Simulation summary

With DD-RSH-CAM, we obtain for monoclinic Mg(BF4)F (space group C2/c) a computed lowest direct band-to-band transition energy minus band gap in DD-RSH-CAM of 0.03 eV.